formula & symmetry & system & theory & remark & result \\
\hline
silicon carbide & P63mc, no. 186 & Si-site Fe at the Si-core 90° partial (Shockley type, basal plane), 4H polytype, Burgers vector 1/3⟨1-100⟩, line along ⟨11-20⟩, glide plane (0001), core structure: glide set, with the double-period reconstruction, one defect per 12.3 Å of line & HSE06 on r2SCAN geometries & the same calculation in r2SCAN missed its lab check in Si & Eb to the dislocation (Eb > 0 attractive), EF at midgap, q_core = 0, q_bulk = -1 1.37 eV; Eb to the dislocation (q = +1, Eb > 0 attractive) 2.48 eV; Eb to the dislocation (q = 0, Eb > 0 attractive) 2.06 eV; Eb to the dislocation (q = -1, Eb > 0 attractive) 0.99 eV; Eb to the dislocation (q = -2, Eb > 0 attractive) 1.20 eV \\
In-Ga-Zn oxide (amorphous, 1:2:1 metal atomic ratio) & - & O atom (of a hydroxyl; neighbours Ga at 1.95 Å (which has 5 O), Zn at 1.97 Å (4 O); H at 0.990 Å; 0.99 Å from the defect) at interstitial H (charge +1; as a hydroxyl; nearest metals Zn at 2.2 Å, Zn at 2.6 Å, Ga at 2.7 Å, Ga at 2.8 Å and In at 2.9 Å) & DFT-r2SCAN & not checked against measurements; a learned potential made the glass; without the cell's charged background, about 0.2 eV higher per unit of positive charge; with the core hole its sign may differ & initial-state ΔBE(O 1s) vs. the O mean in the defect-free film 0.60 eV; defect-induced initial-state shift in the O 1s binding energy of the same atom 0.65 eV \\
O-deficient, Y-doped monoclinic HfO2 (P21/c), 12.5% of cation sites holding Y and 3.12% of O sites empty for charge neutrality & - & in-plane lattice fixed to the polar phase's (001) plane at +2% biaxial strain, most stable orientation of this phase, one Hf28Y4O62 special quasirandom structure & DFT (LDA) & not checked against measurements & mean strain-clamped static permittivity, electronic plus ionic 17.1; static out-of-plane κ at fixed strain, long and twofold axes in the film plane 19.2; average high-frequency dielectric constant ε∞ 4.82; minimum principal value of the static relative permittivity tensor at fixed strain 15.0; second-largest principal static permittivity at constant strain 17.3; largest principal static dielectric constant at fixed strain 19.2 \\
sulfur-doped cubic BN (space group F-43m), 3.12% N-site substitution, 2.7×10²¹ cm⁻³ & - & non-SOC calculation, ordered array of neutral impurities, host at its undoped r2SCAN lattice constants & TASK on r2SCAN geometries & not checked against measurements & ΔEV on doping (host-core aligned) 0.029 eV; valence-band-edge spectral weight after doping 98 %; S character at the top of the valence band 4.3 %; conduction-band shift ΔEc relative to the undoped crystal, aligned at the host cores -0.293 eV; CBM spectral weight 98 %; sulfur character of the conduction band edge 8.1 % \\
tantalum phosphide & I41md, no. 109 & free-standing (001) nanofilm (thickness 0.57 nm), 4 atomic planes, different top and bottom terminations (top: Ta), ordered array of 9 H adatoms per nm² on the upper surface & DFT-r2SCAN & the relaxation wasn't fully converged; magnetic here, unlike the bulk, perhaps spuriously & geometry-optimised interlayer separation (layers 1 and 2 from the top) 0.927 Å; geometry-optimised interlayer separation (layers 2 and 3 from the top) 1.900 Å; geometry-optimised interlayer separation (layers 3 and 4 from the top) 0.980 Å \\
a single Zr adatom at a B step (with a triangular microfacet) of Hf(0001) & - & - & transition-state theory on r2SCAN+rVV10 with PBEsol's prefactor & this method missed its lab check on barriers; the slab's magnetism may be an artefact; the prefactor is assumed, and may be tenfold off & exchange rate per path for step descent at 25 °C 240000 s⁻¹; exchange rate per path for step descent at 100 °C 5.6e+06 s⁻¹; exchange rate per path for step descent at 250 °C 2e+08 s⁻¹; exchange rate per path for step descent at 400 °C 1.5e+09 s⁻¹ \\
substitutional Cu on an Ga site near the amorphous Al2O3/amorphous InGa3Zn2O8 interface & - & d = 0.4 Å from interface 1 into a-InGa3Zn2O8, local coordination 4 × O & HISS & one site in one model; a metastable level in HSE06; includes a wider rearrangement of the stack & (+1/0) charge transition level above the VBM of amorphous InGa3Zn2O8 1.73 eV \\
amorphous SiO2 with 4.1 OH per nm² & - & band of the O-H stretch of OH bonded to Si (2 modes per cell) at the reacting site before the step O-H* + O-Ru(C5H5)* → (O)2Ru* + CpH (earlier: RuCp2 binds at O-H and loses Cp as CpH), 1.5 nm² cell & rev-vdW-DF2 & one small patch, and a learned potential made the glass & bond length averaged over the stretching bonds 0.971 Å \\
Ga–P bond oxidation in Ga(OH)2(H2O)-PH2 (GaP cluster model) by aqueous H2O2 & - & stepwise oxidative pathway, 1 M etchant, 4 added explicit waters & ωB97M-V/C-PCM//B3LYP-D4 & this method missed its lab check; includes the metal's uptake of water; the metal may hold too few waters & reactant-complex free energy at 25 °C, referenced to the free reactants -16.8 kJ/mol; Gibbs free energy of the first transition state (Ga-O bond formation and 2 H transfers) relative to the separated reactants at 25 °C 23.6 kJ/mol; Gibbs free energy of the first intermediate (bond intact, new non-water ligand on the metal) relative to the separated reactants at 25 °C -9.3 kJ/mol; G(TS2, 2 H transfers) − G(separated reactants) at 25 °C 60.2 kJ/mol; ΔG of the second intermediate vs. separated reactants (bond intact, new ligand other than H2O on the metal, 25 °C) -0.3 kJ/mol; ΔG of the product complex vs. separated reactants (25 °C) -358.5 kJ/mol \\
Sb monomer on W(110) & - & - & transition-state theory on PBEsol with r2SCAN+rVV10's prefactor & the same calculation in r2SCAN+rVV10 missed its lab check on barriers & hopping rate per path in the easiest direction at 25 °C 17 s⁻¹; hopping rate per path in the easiest direction at 100 °C 2900 s⁻¹; hopping rate per path in the easiest direction at 250 °C 1e+06 s⁻¹; hopping rate per path in the easiest direction at 400 °C 2.6e+07 s⁻¹ \\
GaAs & F-43m & Be on Ga's site at the Ga core of the Lomer edge dislocation, Burgers vector 1/2⟨110⟩, line along ⟨110⟩, glide plane (001), core structure: 5/7 ring, one defect per 16.0 Å of line & HSE06 on r2SCAN geometries & not checked against measurements; the crystal between the cell's cores is strongly sheared & equilibrium charge state q at the dislocation core for EF = E_VBM + 47% of Eg -1 e; stable q (bulk site, EF 47% of the way from VBM to CBM) -1 e \\
fluorinated β-Ga2O3(010), with 11.6 F per nm² & - & ligand transfer F* + SiF3Cl → Cl* + SiF4, which hands Cl to a top Ga atom (originally bonded to 3 F and 2 O), 1.37 nm² cell & RPBE//r2SCAN+rVV10 & not checked against measurements; the surface is metastable, as it has a lower form & pre-reaction adsorption energy, negative for a bound state 0.44 eV; reaction energy from the separated reactants to the adsorbed products, before desorption 0.72 eV \\
CaF2 & Fm-3m & Y on Ca's site next to interstitial F, charge 0, atom: F with 1 Y at 2.37 Å, 8 F at 2.41 to 2.57 Å and 5 Ca at 2.64 to 2.82 Å, part of the defect & PBEsol ΔSCF on r2SCAN geometries & such values missed their lab check, which had only other elements & F 1s core-level shift relative to the perfect crystal -1.31 eV \\
palladium & Fm-3m, no. 225 & Ar interstitial, most stable position, referenced to gas-phase Ar & PBEsol on rescaled r2SCAN geometries & not checked against measurements; run without spin, though r2SCAN would give the crystal moments; the small cell strains the interstitial, raising its energy & solution energy E_sol excluding zero-point energy 9.08 eV; energy of solution corrected for zero-point vibrations using r2SCAN frequencies 9.12 eV \\
O vacancy near the interface in HfO2/SiO2/Si(110) & - & 0.3 Å into the amorphous SiO2 from interface 2, the first interface of SiO2 with HfO2, at a site bonded to 1 Hf + 1 Si, Fermi level at the VBM of Si, against O2 molecules & HISS & one site in one model; not checked against measurements & ΔEf, charge state 0 5.79 eV \\
shorted MIM structure with TiN(001) plates and a (001)-oriented P4mm KNbO3 insulator & - & 16 cation planes thick, ending in NbO2 below and KO above, rock-salt TiN strained to fit the film, started as one domain, polarized toward the top interface, polarity named as it started, at the interface that the polarization points away from & r2SCAN+rVV10 & not checked against measurements; the electrode is strained by up to 6.0%; the film split into two opposed domains, so its polarization and field are only means & interface distance d from the film's terminal cations to the electrode's first atomic layer 2.33 Å; intralayer buckling of the electrode's 1st layer 0.18 Å; σ_Bader (electrode half next to the interface) 1.72 e/nm²; average Bader charge of the film's outermost O atoms -1.27 e; maximum protrusion of film oxygen beyond the film's outermost cations 0.24 Å \\
carbon & Fd-3m, no. 227 & substitutional Si dopant next to a substitutional Mg dopant, charge +1, spin 1/2, about Cs symmetry, nucleus: C with 3 C at 1.52 to 1.54 Å and 1 Si at 1.82 Å, 3.0 Å from the atom with the most spin, mean of 2 alike & r2SCAN on HSE06 geometries & probably depends on the cell's size & spin density integrated over the atom's Voronoi cell 0.018 electrons \\
HfO2 & Pca21 & Sc on Hf's site next to Zr on Hf's site, charge 0, spin 1/2, about C1 symmetry, nucleus: Sc with 7 O at 2.11 to 2.30 Å, part of the defect, 2.16 Å from the atom with the most spin & r2SCAN on HSE06 geometries & the electron may be partly the host's own & spin density integrated over the atom's Voronoi cell -0.012 electrons \\
(110) facet of CuCl & - & reaction Cu* + Cl* + HBr(g) → CuBr* + HCl(g) at a top Cu atom (originally bonded to 3 Cl), lateral cell area of 1.60 nm² & r2SCAN+rVV10 & not checked against measurements; the whole slab distorted, so it may not be the real surface & ligand-uptake reaction energy -0.24 eV \\
Si(111), with one OH on each top Si atom & - & ordered monolayer of the aminosilane C8H21NSi (O-H* + R-SiMe2(NMe2) → O-SiMe2R* + HNMe2, R = butyl), 3.13 molecules per nm², 2 per cell & optB88-vdW on rev-vdW-DF2 geometries & not checked against measurements & energy change per molecule on reaction of the gas with the uncoated surface (negative if energy is released) -0.92 eV \\
Mo(110)/wz-Al0.67Sc0.33N(0001)/Mo(110) heterostructure under short-circuit conditions & - & 8 cation planes thick, ordered alloy with zigzag chains of the rarer cation, bcc Mo strained to fit the film, abrupt single-domain model, polarized from bottom to top, with one N vacancy in the layer of cation plane 2 from the bottom, one per 83 Å², neutral cell & r2SCAN+rVV10 & not checked against measurements & uncorrected E_form per vacancy with μ set by N2 at 0 K 4.44 eV; ΔNe (Bader, defect to bottom electrode's own atoms) 0.43; Bader electron transfer from the defect to the top electrode atoms 0.00 \\
dimolybdenum nitride & I41/amd, no. 141 & Pd atom occupying a N lattice site & RPBE on r2SCAN geometries & not checked against measurements; the host's order may not be its lowest; the perfect host can distort, which makes this less sure & E_sol(Pd) vs. bulk Pd and N2 5.22 eV \\
splitting of surface-bound Si3H8 into adsorbed SiH3SiH2SiH2 and one hydrogen adatom on the silicon-terminated (10-12) face of NbSi2 precovered with 5.2 iodine atoms per square nanometer & - & simulation cell of 1.53 nm² in the surface plane & r2SCAN+rVV10//rev-vdW-DF2 & the same calculation in rev-vdW-DF2 missed its lab check on clean surfaces' barriers; the surface itself rearranges; the layer rearranges into a higher form than its reference, and a lower one may exist; any barrier to entering the layer is left out; no saddle, as the path falls straight to the products & top of the proposed energy profile, with the gas-phase reactant as the zero of energy -0.49 eV \\
amorphous In-Ga oxide (In:Ga = 3:1) & - & O atom (bonded to 4 In at 2.17 to 2.24 Å), defect-free, quenched sample 5 & LAK on r2SCAN geometries & such values missed their lab check; a learned potential made the glass & C_Q(¹⁷O) 1.95 MHz \\